{"formula": "KPbAs", "sg": "Pnma", "case": "(101) surface", "xc": "r2SCAN+rVV10", "surface energy per unit area [J/m²]": 0.3}
{"formula": "Ba2MgMoO6", "sg": "Fm-3m", "case": "temperature: 300", "xc": "Boltzmann equation in r2SCAN+U", "mean phonon thermal conductivity κ_ph at room temperature calculated using r2SCAN with a Hubbard U correction [W/(m·K)]": 7.00, "lattice thermal conductivity along the least conductive direction at room temperature (BTE, r2SCAN+U) [W/(m·K)]": 7.02, "lattice thermal conductivity anisotropy κ_max/κ_min at room temperature (r2SCAN+U, BTE)": 1.00, "mean phonon Γ/ω at room temperature (r2SCAN+U BTE) [%]": 1.87, "relative contribution of phonon coherences to the lattice thermal conductivity at room temperature (BTE, r2SCAN+U) [%]": 4.56}
{"formula": "TiAuGa", "sg": "F-43m", "case": "temperature: 300", "xc": "Boltzmann equation in PET-MAD, on a structure that the potential relaxed and DFT didn't", "orientationally averaged κ_ph at room temperature from the BTE with MLIP force constants [W/(m·K)]": 15.36, "phonon thermal conductivity in the direction of highest conductivity at room temperature from Boltzmann transport calculations with an ML potential [W/(m·K)]": 15.36, "lowest principal lattice thermal conductivity (LTC) at room temperature from a phonon BTE calculation with a machine learning potential (MLP) [W/(m·K)]": 15.36, "κ_L,max/κ_L,min at room temperature (MLIP, BTE)": 1.00, "κ_L,avg (300 K, isotopically pure, BTE, MLIP) [W/(m·K)]": 15.49, "mean relative phonon linewidth at room temperature (BTE, machine-learning potential) [%]": 1.00}
{"formula": "Zn3BeSe4(110)", "sg": "P-43m", "xc": "DFT (r2SCAN)", "surface energy per unit area [J/m²]": 0.4}